Calculated properties

HfNiBi (space group F-43m, No. 216), +1.5% (110) biaxial strain by r2SCAN → lowest Γ-point phonon frequency excluding acoustic modes (imaginary reported as negative) 124.2 1/cm
chalcopyrite ZnSiN2 by SOGGA → lowest Γ-point phonon frequency excluding acoustic modes (imaginary reported as negative) 177.1 1/cm, mean electronic dielectric constant ε∞ 5.280, zero-frequency electronic refractive index (directional average) 2.298, optical birefringence (extraordinary minus ordinary) -0.030 [measured: ZnSiN2 (Pna21): refractive index = 2.18 (film, at 676.4 nm, in the basal plane, TM guided mode, assumed to be n_y)]
B2PSb (space group C2/m, No. 12) by r2SCAN → lowest Γ-point phonon frequency excluding acoustic modes (imaginary reported as negative) -197.3 1/cm
Cs2MoF5 (space group P4/mmm, No. 123), +1.5% (001) biaxial strain by HSE06 (remark: not the ground state) → lowest Γ-point phonon frequency excluding acoustic modes (imaginary reported as negative) 33.89 1/cm
Sb3S2 (space group I4/mmm) by rVV10 → lowest Γ-point phonon frequency excluding acoustic modes (imaginary reported as negative) -96.87 1/cm
Ga5PBi2Sb2 (space group R3m, No. 160) by PBEsol → lowest Γ-point phonon frequency excluding acoustic modes (imaginary reported as negative) 25.28 1/cm
LaOF (space group P4/nmm, No. 129) by r2SCAN → lowest Γ-point phonon frequency excluding acoustic modes (imaginary reported as negative) 84.31 1/cm
HgSbP (space group Cm, No. 8) by r2SCAN+D3(BJ) → lowest Γ-point phonon frequency excluding acoustic modes (imaginary reported as negative) 26.01 1/cm
LiSr2AgO4 (space group P4/mmm, No. 123) by HSEsol → lowest Γ-point phonon frequency excluding acoustic modes (imaginary reported as negative) 104.0 1/cm
SnMoS2Se2 (space group P-6m2, No. 187), at the lattice parameters of TiMoS2Se2 by r2SCAN+rVV10 → lowest Γ-point phonon frequency excluding acoustic modes (imaginary reported as negative) 32.81 1/cm
Y3Sc2AlN6 (space group P4/mmm) by HSE12 → lowest Γ-point phonon frequency excluding acoustic modes (imaginary reported as negative) -306.1 1/cm
corundum-type In2S3, under +1.5% shear between [0001] and [1-100] by PET-OMAD-S (machine-learned potential) → lowest Γ-point phonon frequency excluding acoustic modes (imaginary reported as negative) 59.24 1/cm